| formula | symmetry | case | theory | remark | result |
|---|---|---|---|---|---|
| Ga(CO3)F | #14 | - | r2SCAN+rVV10 | - | formation energy -1.92 eV per atom |
| BaLaNbO5 | #19 | - | r2SCAN | - | calculated band gap 3.81 eV |
| HfTi2Nb6WSe16 | P-6m2 | double counting: fixed, bands: pbesol, kelvin: 600 | PBEsol+DMFT at 600 K with a fixed double counting, paramagnetic | - | paramagnet's gap by DMFT 0.0 eV; mass enhancement by DMFT 1.95; electronic heat capacity coefficient γ by DMFT, per formula unit 39.4 mJ/(mol K²); paramagnet's largest lasting local moment along one axis by DMFT 0.75 μB; largest instantaneous local moment along one axis by DMFT 1.70 μB |
| Fe3Ge2Te6 | #163 | - | r2SCAN | - | volume 27.0 Å³ per atom |
| Sc3AsO6 | #14 | - | r2SCAN+rVV10 | - | density 3.59 g/cm³; energy above competing phases 37 meV/atom; cohesive energy 6.51 eV/atom |
| HfPt4Al | I4/mmm | - | r2SCAN | - | volume 15.4 Å³ per atom |
| FeMoO3 | #62 | - | r2SCAN+U | - | density 5.44 g/cm³; energy above competing phases 25 meV/atom |
| C42H22O2N6S8 | #2 | - | HSE06+D3 | - | volume 10.9 Å³ per atom |
| Pd5Si2F2 | #1 | - | r2SCAN | - | formation energy -1.25 eV per atom |
| Co4B2H | #121 | - | r2SCAN | the magnetic order is undecided | net magnetic moment 0.00 μB per atom |
| ZnSeF6 | #2 | - | r2SCAN+rVV10 | - | density 3.85 g/cm³; energy above competing phases 88 meV/atom; cohesive energy 3.25 eV/atom |
| La2Mo2O7 | I41/a | - | r2SCAN+U | - | density 6.44 g/cm³; energy above competing phases -7 meV/atom |
| LiBa3RuO6 | #167 | - | r2SCAN | - | density 6.00 g/cm³; energy above competing phases -36 meV/atom; cohesive energy 5.20 eV/atom |
| CaScCF | #10 | - | r2SCAN | - | volume 17.7 Å³ per atom |
| Pt3InAs5 | #19 | - | r2SCAN+rVV10 | - | net magnetic moment 0.00 μB per atom |
| Cu4O | #15 | - | r2SCAN | - | density 8.04 g/cm³; cohesive energy 3.92 eV/atom; states at Fermi level 0.30 per eV per atom |
| BaSn2As2 | #105 | - | r2SCAN+rVV10 | - | density 5.54 g/cm³; energy above competing phases 44 meV/atom; cohesive energy 3.67 eV/atom |
| MgNi2Mn3O8 | P2/m | - | r2SCAN+U | - | largest atomic moment 4.18 μB; magnetisation 0.08 T; lead of parallel spins over the best other order -45.9 meV per magnetic atom |
| Fe2VO5 | C2/c | - | r2SCAN+U | - | density 4.90 g/cm³; energy above competing phases 30 meV/atom |
| Lu2ZnO4 | Cmc21 | - | r2SCAN | - | formation energy -3.09 eV per atom |
| La2MnCo17Ge4Si4 | #69 | - | r2SCAN | the magnetic order is undecided | largest atomic moment 2.99 μB; magnetisation 0.73 T; size of the spin polarisation at Fermi level 24 %; lead of parallel spins over the best other order 0.0 meV per magnetic atom |
| Ag3Fe3Sc2O3F12 | #155 | - | r2SCAN | - | net magnetic moment 0.00 μB per atom |
| ZrVSbO7 | #62 | - | r2SCAN+rVV10 | - | calculated band gap 3.58 eV |
| NaTlRhMo2O3(PO4)3 | #1 | - | r2SCAN+U | - | volume 13.0 Å³ per atom |